{"compound": "Sc2ZrPd3", "space_group": "P4/mmm", "system": "neutral Zr vacancy, 24-atom cell", "method": "r2SCAN", "N(E) within ~0.4 eV of E_F [states/eV per atom]": 0.719}
{"compound": "SrCa2YPt intermetallic", "space_group": "#123", "system": "point defect Y_i^0, cell size N_atoms = 30", "method": "PBEsol", "remark": "doubtful: the cell, or its vacuum, may be too small for this result", "N(E) within ~0.4 eV of E_F [states/eV per atom]": 1.046}
{"compound": "Y4RhAl intermetallic", "space_group": "#216", "system": "point defect Au_Rh, 1/4 substitution", "method": "r²SCAN+SOC", "N(E) within ~0.4 eV of E_F [states/eV per atom]": 0.825}
{"compound": "RhCo5Ni4 intermetallic", "space_group": "#1", "method": "HSEsol", "N(E) within ~0.4 eV of E_F [states/eV per atom]": 0.338, "spin polarization near E_F [%]": -43.06, "largest local magnetic moment (spin contribution) [μB]": 2.210}
{"compound": "Nd2CuZn4Ga3", "space_group": "P-4m2", "method": "PBEsol", "N(E) within ~0.4 eV of E_F [states/eV per atom]": 1.502, "spin polarization near E_F [%]": 69.88, "largest local magnetic moment (spin contribution) [μB]": 3.281}
{"compound": "platinum gallium silicide Pt4GaSi", "space_group": "#123", "system": "point defect Ge_Ga, 1/4 substitution", "method": "MS-PBEl", "remark": "doubtful", "N(E) within ~0.4 eV of E_F [states/eV per atom]": 0.233}
{"compound": "MgPtAl5 intermetallic", "space_group": "#123", "system": "point defect Mg_Pt^0, cell size N_atoms = 28", "method": "PBEsol", "N(E) within ~0.4 eV of E_F [states/eV per atom]": 0.354}
{"compound": "D022 NbAl3", "space_group": "#139", "system": "point defect Au_Nb, 1/9 substitution", "method": "r2SCAN", "N(E) within ~0.4 eV of E_F [states/eV per atom]": 0.196}
{"compound": "Al8C3N4", "space_group": "#166", "system": "point defect O_N (site 2 of 2), 1/12 substitution", "method": "HSE06", "N(E) within ~0.4 eV of E_F [states/eV per atom]": 0.080}
{"compound": "tin telluride SnTe2", "space_group": "#186", "system": "point defect I_Te (site 1 of 2), 1/16 substitution", "method": "HSE06", "N(E) within ~0.4 eV of E_F [states/eV per atom]": 0.251}
{"compound": "RhSn2 intermetallic", "space_group": "#140", "system": "point defect Nb_Rh, 1/8 substitution", "method": "MS1", "N(E) within ~0.4 eV of E_F [states/eV per atom]": 0.402}
{"compound": "Co3Ni2O8", "space_group": "C2/m", "method": "r2SCAN", "N(E) within ~0.4 eV of E_F [states/eV per atom]": 0.424, "spin polarization near E_F [%]": 14.01, "largest local magnetic moment (spin contribution) [μB]": 1.434}
{"compound": "Pt7Cu intermetallic", "space_group": "#225", "system": "point defect Hf_Cu, 1/4 substitution", "method": "AM05", "remark": "doubtful", "N(E) within ~0.4 eV of E_F [states/eV per atom]": 1.090}
{"compound": "NbIr intermetallic", "space_group": "#51", "system": "point defect Ti_Ir (site 1 of 2), 1/12 substitution", "method": "r2SCAN", "remark": "doubtful: the average over energy may be far from the value at the Fermi level itself, and can even change the other way", "N(E) within ~0.4 eV of E_F [states/eV per atom]": 0.819}
{"compound": "SrRh6Ge3Si", "space_group": "#187", "system": "point defect Sb_Si, 1/6 substitution", "method": "MS1", "N(E) within ~0.4 eV of E_F [states/eV per atom]": 0.394}
{"compound": "Ti2NbAl9 intermetallic", "space_group": "#71", "method": "r²SCAN+rVV10+SOC", "N(E) within ~0.4 eV of E_F [states/eV per atom]": 0.345}
{"compound": "Ti3WSi8", "space_group": "C222", "system": "neutral Si vacancy (next to 5 Si, 4 Ti and 1 W), 24-atom cell", "method": "LDA", "N(E) within ~0.4 eV of E_F [states/eV per atom]": 0.390}
{"compound": "NaCl-type ScSe", "system": "point defect Co_Sc, 1/16 substitution", "method": "PBEsol", "N(E) within ~0.4 eV of E_F [states/eV per atom]": 0.529}
{"compound": "Ga4NPAs2", "space_group": "#25", "method": "PBEsol", "remark": "doubtful: the average over energy may be far from the value at the Fermi level itself, and can even change the other way", "N(E) within ~0.4 eV of E_F [states/eV per atom]": 0.040}
{"compound": "MgAuBiTe3", "space_group": "P21/m", "system": "Na substituting for Mg, 1 in 4", "method": "PBEsol", "N(E) within ~0.4 eV of E_F [states/eV per atom]": 0.113}
{"compound": "MgScNiCu intermetallic", "space_group": "#216", "method": "r2SCAN", "N(E) within ~0.4 eV of E_F [states/eV per atom]": 0.626}
{"compound": "MnGa2SbO8", "space_group": "#65", "system": "point defect In_Ga, 1/4 substitution", "method": "AM05+U", "N(E) within ~0.4 eV of E_F [states/eV per atom]": 0.427, "spin polarization near E_F [%]": 49.67, "total spin magnetic moment of the cell [μB]": 4.304, "largest local magnetic moment (spin contribution) [μB]": 2.991}
{"compound": "WV3SeTe7", "space_group": "R3m", "system": "neutral V vacancy (site 2 of 3), 36-atom cell", "method": "rVV10", "remark": "doubtful: the cells may differ in a second way, such as a distortion that only some of them made, so their differences needn't come from the stated change", "N(E) within ~0.4 eV of E_F [states/eV per atom]": 0.482, "spin polarization near E_F [%]": 6.85, "total spin magnetic moment of the cell [μB]": 6.511}
{"compound": "La2ZnVO6", "space_group": "R-3", "system": "In substituting for Zn, 1 in 4", "method": "PBEsol", "N(E) within ~0.4 eV of E_F [states/eV per atom]": 0.367, "spin polarization near E_F [%]": 99.02, "total spin magnetic moment of the cell [μB]": 5, "largest local magnetic moment (spin contribution) [μB]": 0.971}
{"compound": "Ni3CuAl4", "space_group": "Im-3m", "method": "HSE06", "N(E) within ~0.4 eV of E_F [states/eV per atom]": 0.251}
{"compound": "Nb6CN2", "space_group": "#149", "system": "point defect As_N (site 2 of 2), 1/6 substitution", "method": "r²SCAN+rVV10", "N(E) within ~0.4 eV of E_F [states/eV per atom]": 0.390}
{"compound": "ruthenium platinum nickel silicide RuPt4NiSi4", "space_group": "#6", "method": "vdW-DF3-opt1", "N(E) within ~0.4 eV of E_F [states/eV per atom]": 0.426}
{"compound": "NbPt2SeS2Te3", "space_group": "Cm", "method": "vdW-DF2", "N(E) within ~0.4 eV of E_F [states/eV per atom]": 0.542}
{"compound": "D022 VAl3", "system": "point defect Ga_Al (site 1 of 2), 1/27 substitution", "method": "PBEsol", "N(E) within ~0.4 eV of E_F [states/eV per atom]": 0.294}
{"compound": "Mo2CoRh3Cu2 intermetallic", "space_group": "#21", "method": "r2SCAN", "N(E) within ~0.4 eV of E_F [states/eV per atom]": 0.612, "polycrystalline shear modulus in the Voigt-Reuss-Hill approximation [GPa]": 104.1, "VRH Young's modulus [GPa]": 275.5, "enthalpy of mixing ΔH_mix from the I4/mmm end members MoRh2Cu and MoCo2Cu [meV per atom]": 18.52, "polycrystalline Poisson's ratio ν (Hill average)": 0.324, "longitudinal acoustic velocity (polycrystalline average) [km s⁻¹]": 6.072}
{"compound": "tungsten chromium boride W3CrB4", "space_group": "#1", "method": "OFR2", "N(E) within ~0.4 eV of E_F [states/eV per atom]": 0.456}
{"compound": "TiTaCo2AlNi3", "space_group": "#25", "method": "PBEsol", "N(E) within ~0.4 eV of E_F [states/eV per atom]": 0.644}